DFT results

## Pb2ZrRuO6 (lead zirconium ruthenium oxide) (space group I4mm)
GGA-PBEsol results
heat of formation: -1.8 eV per atom

## Mn2SSe (space group C222)
GGA-PBEsol results
remark: doubtful
directional harmonic mean hole mass ⟨1/m_h*⟩⁻¹: 1.595 mₑ

## LaScAl2O6 (lanthanum scandium aluminum oxide) (space group Imm2)
LDA (VWN) results
theoretical bandgap: 3.6 eV

## MgZnO2 (magnesium zinc oxide) (space group R-3m), (0001)-plane biaxial strain: +2%
GGA-PBEsol results
out-of-plane strain ε_⊥ for the (0001) orientation: -1.240 %

## C15 ScAl2, ε_[111] = -1.5%, uniaxial
GGA-PBE results
D(E) averaged from about 0.2 eV below to about 0.2 eV above E_F: 0.607 states/eV per atom
strain energy: 2.070 meV atom⁻¹
uniaxial tensile stress (negative in compression): -2.457 GPa

## Ge3Si5 (space group Amm2), (100)-plane biaxial strain: +1%
GGA-PBE results
directional harmonic mean hole mass ⟨1/m_h*⟩⁻¹: 0.143 mₑ
strain energy: 2.411 meV atom⁻¹
mean in-plane stress σ_∥ (positive = tensile): 1.762 GPa

## TiCoNiAl intermetallic (space group P4mm)
GGA-PBEsol results
remark: doubtful: it includes the strain energy of another functional's geometry
heat of formation: -0.5 eV per atom

## MgCd2PAs (space group P3m1)
PET-MAD-S 1.6 (machine-learned potential) results
Hill-averaged shear modulus G_H: 17.09 GPa
Hill-averaged Young's modulus: 46.93 GPa
elastic tensor component C11: 97.30 GPa
elastic tensor component C12: 60.33 GPa
elastic tensor component C13: 34.88 GPa
elastic tensor component C33: 101.6 GPa

## TaNb7N8 (tantalum niobium nitride) (space group Fmm2)
LAK results
remark: doubtful: it includes the strain energy of another functional's geometry
heat of formation: -1.3 eV per atom

## BaTaO3 (barium tantalum oxide) (space group Pm-3m)
LAK results
theoretical bandgap: 0.0 eV

## TiMo2SnSe8 (space group C2/m), -2% uniaxial strain along [001]
GFN1-xTB (tight binding) results
remark: doubtful: it relaxed to a cell whose proportions differ from the given one's by over 8%
D(E) averaged from about 0.4 eV below to about 0.4 eV above E_F: 0.840 states/eV per atom
strain energy: 1.092 meV atom⁻¹
uniaxial tensile stress (negative in compression): -0.857 GPa

## CdHgS2 (cadmium mercury sulfide) (space group P-4m2)
r²SCAN results
remark: without LO-TO splitting
maximum zone-center phonon frequency (no LO-TO splitting): 279 cm⁻¹